Computed values

At the DFT (r2SCAN) level, the H-O pair (interstitial H and interstitial O) in Co (space group Fm-3m) (108-site supercell, 5.00 Å apart, sharing no host neighbours, H beside 6 Co, O beside 6 Co) shows a relaxation volume difference ΔΩ_rel (pair minus sum of isolated defects) of 0.0 Å^3, a maximum host-atom displacement of 0.17 Å, a q_Bader(H) of -0.33 e, a closest H-Co contact of 1.79 Å, a q_Bader(O) of -1.16 e and a closest O-Co contact of 1.92 Å.
According to DFT (r2SCAN), the complex formed by two interstitial nitrogen atoms in AlRu (space group Pm-3m) (CsCl type structure, 108-site supercell, 3.65 Å apart, sharing 1 host neighbour, each N beside 2 Al and 4 Ru) has a relaxation volume difference ΔΩ_rel (pair minus sum of isolated defects) of 0.0 Å^3, a maximum host-atom displacement of 0.34 Å, a q_Bader(N) of -1.69 e and a closest N-Al contact of 1.82 Å.
According to DFT (r2SCAN), the substitutional-interstitial Co-N pair (Co on the Cu site) in Cu (space group Fm-3m) (108-site supercell, 4.03 Å apart, sharing 1 host neighbour, N beside 6 Cu) has a relaxation volume difference ΔΩ_rel (pair minus sum of isolated defects) of -0.2 Å^3, a maximum host-atom displacement of 0.13 Å, a q_Bader(Co) of 0.20 e, a closest Co-Cu contact of 2.47 Å, a Co off-site displacement of 0.03 Å and a q_Bader(N) of -1.20 e.
At the DFT (r2SCAN) level, the substitutional-interstitial Mn-H pair (Mn on the Ir site) in Ir (space group Fm-3m) (108-site supercell, 1.98 Å apart, sharing 4 host neighbours, H beside 5 Ir) shows a relaxation volume difference ΔΩ_rel (pair minus sum of isolated defects) of -0.2 Å^3, a maximum host-atom displacement of 0.05 Å, a q_Bader(Mn) of 0.99 e, a closest Mn-Ir contact of 2.68 Å, a Mn off-site displacement of 0.06 Å and a q_Bader(H) of -0.04 e.
According to DFT (r2SCAN), the substitutional Si-Si pair on Ru sites in Ru (space group P63/mmc) (96-site supercell, 2.84 Å apart, on lattice sites 2.65 Å apart, sharing 4 host neighbours) has a relaxation volume difference ΔΩ_rel (pair minus sum of isolated defects) of 0.0 Å^3, a maximum host-atom displacement of 0.05 Å, a q_Bader(Si) of 0.34 e, a closest Si-Ru contact of 2.58 Å and a Si off-site displacement of 0.10 Å.